Formula & Symmetry & Theory & Remark & Energy of mixing from Ni2Al3 and Cu2Al3 in the I4/mmm structure [meV/atom] \\
\hline
orthorhombic intermetallic CuNiAl3 & Cmcm, no. 63 & r2SCAN+rVV10 & doubtful: it includes the strain energy of another functional's geometry & 26.24 \\